{"compound": "C6H2B2Cl2Se4", "space_group": "P-1", "system": "at 2 GPa", "method": "HSE06+D3", "mean electron effective mass [electron masses]": 1.15}
{"compound": "face-centered cubic Au", "system": "-2.4% strain applied along the [110] axis", "method": "DFT-r2SCAN", "remark": "doubtful: the k-mesh, or the interpolation on it, may be too coarse", "longest distance from Au to its first shell of neighbours [Å]": 3.053, "mean transverse strain [%]": 1.199}
{"compound": "C₆H₁₂Te₂", "space_group": "P1̄", "method": "RS-DDH+SOC", "calculated band gap [eV]": 2.7}
{"compound": "Ru₄TaW₄", "space_group": "I4/mmm", "method": "r2SCAN+rVV10", "density of states within about 0.2 eV of the Fermi level [states/eV per atom]": 0.883}
{"compound": "I₆NaTa", "space_group": "C2/m", "system": "ε_biax = -1% in the (010) plane", "method": "r2SCANh", "calculated smallest direct gap [eV]": 1.861}
{"compound": "Ba₃Fe₂RuSe₉", "space_group": "P3̄m1", "method": "OFR2", "net magnetic moment [μB per atom]": 0.7}
{"compound": "cubic perovskite AgO₃Ta", "system": "lattice parameters set to KTaO₃ values", "method": "DFT (LDA)", "hole mass (harmonic mean over directions) [m_e]": 1.603, "shear modulus (Hill average) [GPa]": 91.24, "Young's modulus (Hill average) [GPa]": 239.8, "elastic constant C11 [GPa]": 442.1, "elastic constant C12 [GPa]": 101.1}
{"compound": "InAl5SbAs5", "space_group": "P3m1", "system": "at 1 GPa", "method": "PBE0", "calculated band gap [eV]": 1.9}
{"compound": "AgCo₂Cu₃", "space_group": "P4/mmm", "method": "DFT-r2SCAN", "formation energy [eV per atom]": 0.2}
{"compound": "Cd₂S₃SeSn₂", "space_group": "I4/mmm", "method": "PET-MAD-S 1.6 (machine-learned potential)", "elastic constant C44 [GPa]": 21.15, "Poisson's ratio (Hill average)": 0.300, "longitudinal speed of sound in a polycrystal [km/s]": 4.100, "transverse speed of sound in a polycrystal [km/s]": 2.190, "elastic Debye temperature [K]": 255.9}
{"compound": "CuCoNiSn2", "space_group": "P3m1", "method": "SG4", "volume [Å³ per atom]": 15}
{"compound": "AgAlCuNi", "space_group": "Pmmm", "method": "PET-OMat-S (machine-learned potential)", "lowest optical phonon at the zone centre (negative if imaginary) [cm⁻¹]": 103.9}
{"compound": "P₄Pt₄Zr₃", "space_group": "I4̄2m", "method": "DFT-PBEsol", "remark": "doubtful", "static dielectric constant": 21}
{"compound": "MgS₂Sn", "space_group": "P4/nmm", "method": "SOGGA", "volume [Å³ per atom]": 21}
{"compound": "PtPd3Ga4", "space_group": "R3", "method": "DFT-HSE06", "calculated band gap [eV]": 0.0}
{"compound": "RbLiIrF6", "space_group": "P312", "method": "DFT-r2SCAN", "remark": "without LO-TO splitting", "highest zone-center phonon frequency [cm⁻¹]": 607}